Simulation summary

With ωB97M-V//ωB97X-D3(BJ), we obtain for gaseous La(OH)(OiPr)2 (name: hydroxodiisopropoxolanthanum) (remark: not checked against measurements) a vertical IE of 9.01 eV, an adiabatic ionisation potential (AIP) of 8.14 eV, a vertical electron affinity of 0.23 eV, an AEA of 0.32 eV and a vertical detachment energy of the anion of 0.46 eV.